According to RPBE on r2SCAN geometries, one impact of a neutral 25 eV H atom on clean (110) surface of tungsten (normally incident on a substrate at 0 K, aimed 0.1 Å off the outermost tungsten atom, along a line 0.10 Å from top-layer tungsten and 1.48 Å from tungsten 2.1 Å beneath the top, when the projectile experiences its largest force) (remark: not checked against measurements; one trajectory, not a mean; leaves out the loss to the electrons, which may be larger) has a PE vs. resting slab + distant projectile of 25.10 eV.